First-principles data

Formula, Space group, Case, Theory, Average volume per atom [Å3/atom]
Ge₂Si, P-3m1, -, LDA, 21.4
AuInSe₂, P1, -, LDA, 24.2
Nb5Zn, Cmmm, -, PBEsol, 16.9
Mg5ZnO6, P-3m1, +1.5% biaxial strain in the (0001) plane, PET-OMat-S (machine-learned potential), 10.0
SiW, P4/nmm, -, r2SCAN, 14.0
V₃Cu, Cmmm, under an applied pressure of 10 GPa, HSE06, 12.1
Ta₂NbAsSb₂, Amm2, -, HSE12s, 19.6
CaTiSnO5, C2/c, -, rigid-ion Morse (force field), 13.4
Ba₂PtAu, Amm2, under an applied pressure of 6 GPa, HSE12s, 28.3
La₂Zn₄AlGa₃, C222, -, PBEsol, 19.0
SrZn₃, R-3m, -, r2SCAN, 22.5
Tl₂Ga₂Se₃Te, R3m, -, rVV10, 30.3